compound; case; method; remark; nuclear quadrupole coupling constant C_Q of ¹⁷O [MHz]; quadrupolar asymmetry parameter ηQ
a-InGaZnO4 (cooling rate 270 K/ps); "O atom (bonded to 1 In, 1 Ga and 1 Zn; 3.74 Å from the defect) at interstitial H (charge -1; as a hydroxyl; nearest metals Zn at 2.3 Å, In at 2.5 Å, In at 2.6 Å, In at 2.7 Å and In at 2.9 Å)"; r2SCAN meta-GGA; "such values missed their lab check; a learned potential made the glass; metals trap two of the electrons, and in HSE06 such forms are almost never as stable as charge +1"; 4.97; 0.57